{"formula": "Cu_Nb in a-NbN", "case": "mean value over the sites sampled", "xc": "DFT (r2SCAN)", "remark": "not checked against measurements; a learned potential made the glass; some hops differ from the host atom's; some hops end in hardly any well; only 2 sites gave a value; sites were chosen for an easy hop of the host's atom", "vacancy-hop activation energy relative to Nb self-diffusion (migration barrier difference minus binding energy) [eV]": -2.18}